Computed values

When Ge$_\text{S}$ in stannite Cu$_{2}$CdSnS$_{4}$ (1 out of 16) is calculated with r²SCAN+D3(BJ)-ATM, the substitution energy is 2.71 eV.